hybrid DFT (HSE06) predicts that ZrCo3Al2 [P4/mmm] (remark: without LO-TO splitting) has a highest phonon wavenumber at q = 0 (without LO–TO splitting) of 395 1/cm.
vdW-DF2 gives SrAgZnGa [Cm] a N(E) within ~0.4 eV of E_F of 0.545 states/eV per atom.
HISS gives Be4CdTe5 [I-4m2] (remark: without LO-TO splitting) a highest phonon wavenumber at q = 0 (without LO–TO splitting) of 531 1/cm.
DFT (LDA) gives trigonal CaZn₅As₄ [P-3m1] a formation energy from the elements of -0.34 eV atom⁻¹.
r²SCAN+SOC predicts that monoclinic MgTl₂Cl₄ [C2/m] has a direction-averaged hole mass m_h (harmonic mean) of 1.061 mₑ.
SevenNet-l3i5 (machine-learned potential) gives monoclinic InGaAl₄N₃P₃ [Cm] (+3% uniaxial deformation along [100], cell otherwise fixed) (remark: without LO-TO splitting) a highest phonon wavenumber at q = 0 (without LO–TO splitting) of 616 1/cm.
PET-OMAD-S (machine-learned potential) predicts that trigonal B₂NP [P3m1] (biaxial ε_∥ = +1%, (10-10) plane) has a V/N of 8.8 A^3/atom.
r²SCAN+D3(BJ)-ATM gives monoclinic HfSn₃O₈ [P2] (remark: doubtful: it includes the strain energy of another functional's geometry) a formation energy from the elements of -2.37 eV atom⁻¹.
MACE-MPA-0 (machine-learned potential) predicts that L10 CoPt (under uniaxial strain of -2.4% in the [110] direction) has a strain energy of 5.203 meV atom⁻¹ and a uniaxial normal stress (compression negative) of -5.062 GPa.
DFT-PBEsol gives TiPdB [P-3m1] a bulk resistivity at room temperature of 7.5 μΩ-cm.
LDA+U predicts that rhombohedral BiFeO₃ (biaxial ε_∥ = -1%, (0001) plane) has a computed VBM–CBM gap of 2.05 eV.
r²SCAN+rVV10 predicts that CaCuSi2 [P63/mmc] has a V/N of 18.1 A^3/atom.